AlN, isotropic average | HSE06 (partly with r2SCAN force constants) + Boltzmann transport (3- and 4-phonon and isotope scattering) (remark: only informally compared with measurements) | phononic thermal conductivity kph at 200 K: 731 W/m·K | phononic thermal conductivity kph at 300 K: 340 W/m·K | phononic thermal conductivity kph at 400 K: 219 W/m·K | phononic thermal conductivity kph at 600 K: 129 W/m·K [observed: thermal conductivity 260 W/(m K) (ceramic, >99.8% purity)]
gas-phase reaction ZnH2 + NH3 → ZnH(NH2) + H2 | CCSD(T)//PBE0-D3(BJ) (remark: not checked against measurements; the barrier from the reactants' complex may be much higher) | single-step enthalpy barrier at 298 K from separated reactants: 95.3 kJ/mol